compound, space group, system, method, remark, result
Sc7Ge2Te2, No. 44, -, optB88-vdW, -, calculated Eg 0.00 eV
IrPt3Ge4, No. 6, "neutral platinum vacancy (V_Pt) (site 1 of 3), 32-atom supercell, elemental reference states", r2SCAN+D3(BJ)-ATM+SOC, doubtful: it includes the strain energy of another functional's geometry, defect formation energy 1.32 eV
δ-Cr, -, -, HSE12s, -, density of electronic states g(E) within roughly 0.4 eV on either side of the Fermi level 0.403 states/eV per atom
Y4AlCl5, C2/m, -, GGA-PBEsol, -, Debye characteristic temperature from elastic data 225.3 K
CuNiAl3, No. 63, -, r²SCAN, -, density of electronic states g(E) within roughly 0.4 eV on either side of the Fermi level 0.367 states/eV per atom
MgLa2Sn8, No. 65, "gallium atom occupying a tin lattice site (Ga_Sn) (site 2 of 3), substitution level 1/24", HSE, -, substitution energy E_sub 0.06 eV
Sr4Au2N, No. 139, -, rev-vdW-DF2, -, density of electronic states g(E) within roughly 0.2 eV on either side of the Fermi level 0.463 states/eV per atom
AgHg2GaSeS3, Cm, -, r²SCAN, -, volumetric mass density 6.370 g cm⁻³; average nearest-neighbour interatomic distance 2.404 Å; lattice parameter along the a axis 8.369 Å; cell length b 8.326 Å; c-axis lattice parameter 6.991 Å; conventional unit-cell parameter β 126.2 degrees
Au4Ag4Sn(110) surface, No. 139, 6.3-Å-thick slab, PET-OMat-S (machine-learned potential), -, surface energy per unit area 0.91 J/m^2
BaTiO3, Amm2, "neutral O vacancy (next to 2 Ti), 30-atom cell", r²SCAN, "doubtful: the moment doesn't fit the electron count, so bands are partly filled on this k-mesh", total spin magnetic moment of the cell 1.425 μB; largest local spin magnetic moment μ_spin 0.247 μB
Ti4Ir3, -, "(10-10) film, about 13 Å thick", r²SCAN, -, E_vac − EF 3.80 eV
Sc2C, P-3m1, "N substituting for C, 1 in 9", r²SCAN, -, substitution energy E_sub -2.47 eV